Simulation summary

crystal; case; theory; remark; result
reconstructed bare m-HfO2 (001), with O swapped for 2 Cl at 0.9 nm⁻²; recoil ejection of Cl from the surface, outward normal impulse on an outermost chlorine atom bound to 1 surface hafnium atom, 1.06 nm² simulation cell at 0 K; PBEsol on r2SCAN geometries; not checked against measurements; frozen-atom removal energy (to take neutral Cl far away with every atom frozen) 5.72 eV
Si(100)-(2×1), with one OH and one H on each dimer, and every OH on the same side of the row; recoil ejection of SiH from the surface, kick along the outward normal to the group SiH as a whole, which has 3 Si-Si bonds to the surface and whose Si lies 2.04 Å below the highest atom, 1.18 nm² cell at 0 K; r²SCAN; this method missed its lab check on differences between elements' cohesive energies; frozen-atom removal energy (to take neutral SiH far away with every atom frozen) 6.97 eV